Calculated properties

According to r2SCAN+SOC, Ru3Ta2Ti in P4/mmm has an energy of formation of -0.5 eV/atom.
At the DFT (PBEsol) level, AlB2N2P in I-4m2 (+1.2% biaxial strain in the (001) plane) shows a bulk modulus of 204 GPa.
At the DFT (PBEsol) level, ordered ZnS0.5Se0.5 in P3m1 (-0.5% biaxial strain in the (0001) plane) shows a computed band gap of 1.5 eV.
At the DFT (r2SCAN) level, Al2GaN3 in I4/mmm shows a volume of 9 Å³/atom.